PET-OMat-S (machine-learned potential) predicts that ordered Cd0.5Zn0.5Te (I-42d, #122) has a shear modulus (VRH average) of 17.43 GPa, an E_Hill of 45.34 GPa, a C11 of 52.93 GPa, a C12 of 31.28 GPa, a C13 of 30.53 GPa and a C33 of 51.35 GPa.
PET-OMat-S (machine-learned potential) gives ordered Ga0.25Al0.75P0.25Sb0.75 (R3m, #160) a shear modulus (VRH average) of 28.75 GPa, an E_Hill of 72.81 GPa, a C11 of 93.33 GPa, a C12 of 33.63 GPa, a C13 of 26.54 GPa and a C33 of 107.9 GPa.
PBEsol gives Al2GaNiRh2Ti3 (Amm2, #38) a shear modulus (VRH average) of 78.06 GPa, an E_Hill of 203.1 GPa and a Poisson's ratio (Hill) of 0.301.
PET-OMat-S (machine-learned potential) gives Cu3NiCo (I4mm, #107) a shear modulus (VRH average) of 65.37 GPa, an E_Hill of 172.8 GPa, a C11 of 277.0 GPa, a C12 of 74.50 GPa, a C13 of 135.6 GPa and a C33 of 207.0 GPa.
PET-OMat-S (machine-learned potential) gives GaCoRuMn (F-43m, #216) a shear modulus (VRH average) of 93.94 GPa, an E_Hill of 245.3 GPa, a C11 of 281.3 GPa, a C12 of 175.1 GPa, a C44 of 137.6 GPa and a Poisson's ratio (Hill) of 0.306.
MACE-MPA-0 (machine-learned potential) predicts that ZnHg3S4 (P63mc) has a shear modulus (VRH average) of 17.25 GPa, an E_Hill of 46.55 GPa, a C11 of 74.34 GPa, a C12 of 43.41 GPa, a C13 of 33.81 GPa and a C33 of 93.31 GPa.
MACE-MPA-0 (machine-learned potential) gives Mn4NbZr (P-3m1, #164) a shear modulus (VRH average) of 40.26 GPa, an E_Hill of 111.6 GPa, a C11 of 223.0 GPa, a C12 of 148.1 GPa, a C13 of 124.7 GPa and a C33 of 235.9 GPa.
MACE-MPA-0 (machine-learned potential) predicts that Rh2Mn3Se8 (C2/m, #12) (remark: not the ground state) has a shear modulus (VRH average) of 14.53 GPa, an E_Hill of 38.79 GPa, a Poisson's ratio (Hill) of 0.335, a polycrystalline P-wave velocity of 3.190 km s⁻¹, a S-wave velocity of the polycrystalline material of 1.589 km s⁻¹ and an elastic Debye temperature θD of 188.8 K.
MACE-MPA-0 (machine-learned potential) predicts that MnMo2V6 (C2/m, #12) has a shear modulus (VRH average) of 65.75 GPa, an E_Hill of 179.2 GPa, a Poisson's ratio (Hill) of 0.363, a polycrystalline P-wave velocity of 6.386 km s⁻¹, a S-wave velocity of the polycrystalline material of 2.964 km s⁻¹ and an elastic Debye temperature θD of 416.2 K.
MACE-MPA-0 (machine-learned potential) predicts that AgPdV2 (C2/m, #12) has a shear modulus (VRH average) of 54.48 GPa, an E_Hill of 145.6 GPa, a C11 of 173.6 GPa, a C12 of 148.4 GPa, a C13 of 110.2 GPa and a C33 of 254.4 GPa.
PET-OMat-S (machine-learned potential) gives Pt2Ag6Mn (Immm, #71) a shear modulus (VRH average) of 36.34 GPa, an E_Hill of 98.66 GPa, a highest Γ-point phonon frequency of the simulation cell of 170.5 cm^-1, an excess enthalpy over a mechanical mixture of I4/mmm MnPt8 and I4/mmm MnAg8 of 5.335 meV atom⁻¹, a Poisson's ratio (Hill) of 0.357 and a polycrystalline P-wave velocity of 3.701 km s⁻¹.
MACE-MPA-0 (machine-learned potential) gives Al2NiY (Cmmm, #65) a shear modulus (VRH average) of 43.54 GPa, an E_Hill of 111.7 GPa, a Poisson's ratio (Hill) of 0.282, a polycrystalline P-wave velocity of 5.657 km s⁻¹, a S-wave velocity of the polycrystalline material of 3.116 km s⁻¹ and an elastic Debye temperature θD of 389.8 K.
PBEsol predicts that PdNaO6I (P312, #149) has a shear modulus (VRH average) of 31.37 GPa, an E_Hill of 80.01 GPa, a C11 of 195.8 GPa and a C12 of 88.58 GPa.
PBEsol gives PtNiCuRu (Imm2) a shear modulus (VRH average) of 87.65 GPa, an E_Hill of 235.7 GPa, a highest Γ-point phonon frequency of the simulation cell of 249.4 cm^-1, an excess enthalpy over a mechanical mixture of P4mm PtNiCu2 and P4mm PtNiRu2 of 134.8 meV atom⁻¹, a Poisson's ratio (Hill) of 0.344 and a polycrystalline P-wave velocity of 5.186 km s⁻¹.
PET-MAD-S 1.6 (machine-learned potential) predicts that ScY2N3 (P-3m1, #164) has a shear modulus (VRH average) of 126.9 GPa, an E_Hill of 299.6 GPa, a C11 of 318.4 GPa, a C12 of 75.08 GPa, a C13 of 70.35 GPa and a C33 of 338.7 GPa.
HSE06 predicts that CsCl-type H4NCl (P-43m, #215) has a shear modulus (VRH average) of 12.69 GPa, an E_Hill of 32.37 GPa, a C11 of 45.61 GPa, a C12 of 13.17 GPa, a C44 of 10.77 GPa and a Poisson's ratio (Hill) of 0.275.